- trigonal Se, Mn_Se, with 3.7% manganese: HSE06 (remark: doubtful: the moment doesn't fit the electron count, so bands are partly filled on this k-mesh) calculated electronic gap between occupied and empty levels 0.000 eV, total magnetic moment per cell 3.5 μ_B, largest on-site spin moment 4.004 μ_B
- quartz-type GeO2, vanadium-for-Ge substitution, substitution level 1/9: SCAN calculated electronic gap between occupied and empty levels 0.779 eV
- HfTiSnS6 (R3), Sc substituting for Hf, 1 in 4: rVV10 calculated electronic gap between occupied and empty levels 0.000 eV
- ScAgH4Cr2O10 (P-1), neutral O vacancy (site 3 of 5), 36-atom cell: N12-SX calculated electronic gap between occupied and empty levels 2.027 eV, total magnetic moment per cell 2 μ_B
- YSeF (P63/mmc), As_Se, substitution level 1/8: HSE06 calculated electronic gap between occupied and empty levels 0.000 eV
- Zn2CdS2Te (Imm2), Cu_Zn, with 25% copper: PBEsol calculated electronic gap between occupied and empty levels 0.000 eV
- LiNbO2 (P63/mmc), Ni substituting for Nb, 1 in 8: AM05+SOC (remark: doubtful: the moment doesn't fit the electron count, so bands are partly filled on this k-mesh) calculated electronic gap between occupied and empty levels 0.000 eV
- Cs2LiRhCl6 (P-3m1), neutral Li-on-Cl antisite, 30-atom cell: vdW-DF3-opt2 calculated electronic gap between occupied and empty levels 0.530 eV
- MoW3S2Te6 (Pmm2), neutral V_W (site 3 of 3), 24-atom supercell: HSE06 calculated electronic gap between occupied and empty levels 0.000 eV
- CdCu2GeSe4 (Pc): HSE06 calculated electronic gap between occupied and empty levels 1.034 eV
- ordered In0.125Ga0.875As (Pm), neutral H_i, 32-atom supercell: LDA calculated electronic gap between occupied and empty levels 0.000 eV
- half-Heusler RhZrSb: HSE06 calculated electronic gap between occupied and empty levels 1.572 eV
- MnNaRb2F6 (I4/mmm), Ni_Mn, substitution level 1/4: DD-RSH-CAM (remark: doubtful: the k-points may have missed a band edge, or a crossing of bands) calculated electronic gap between occupied and empty levels 0.488 eV
- NpLi4O5 (I4/m): HSE06 calculated electronic gap between occupied and empty levels 3.884 eV, largest on-site spin moment 0.974 μ_B
- ordered Sr0.25Ca0.75O (Pm-3m), Sc_Sr, substitution level 1/4: DD-RSH-CAM calculated electronic gap between occupied and empty levels 0.000 eV
- Cu2BaO2 (I41/amd), Ti_Ba, with 25% titanium: HSE06 calculated electronic gap between occupied and empty levels 0.688 eV
- InCd2AgSe4 (I-42m), Zn_Ag, substitution level 1/4: PBEsol calculated electronic gap between occupied and empty levels 0.000 eV
- MgGeSn2O6 (R3), Ga_Sn (site 2 of 2), substitution level 1/8: r2SCAN0 calculated electronic gap between occupied and empty levels 2.356 eV, total magnetic moment per cell 1 μ_B, largest on-site spin moment 0.338 μ_B
- M-type TaGdO4, Rh_Ta, substitution level 1/4: DSH calculated electronic gap between occupied and empty levels 2.811 eV, total magnetic moment per cell 30 μ_B, largest on-site spin moment 6.987 μ_B
- Al2Ga5N7 (Imm2), As_N (site 4 of 4), with 14.3% arsenic: AK13 calculated electronic gap between occupied and empty levels 0.000 eV
- MoWAs2Br2 (P3m1), neutral V_As (next to 3 W), 24-atom supercell: HSE06+D3(BJ) calculated electronic gap between occupied and empty levels 0.000 eV, total magnetic moment per cell 1 μ_B, largest on-site spin moment 0.326 μ_B
- ordered In0.75Al0.25N (P3m1): rev-vdW-DF2 calculated electronic gap between occupied and empty levels 0.032 eV
- BaAs2P (C2/m), S_P, substitution level 1/8: rev-vdW-DF2 calculated electronic gap between occupied and empty levels 0.000 eV
- Sn2Zn2Cu4CSe7 (Cm), pair arrangement: intermediate: r2SCAN calculated electronic gap between occupied and empty levels 0.000 eV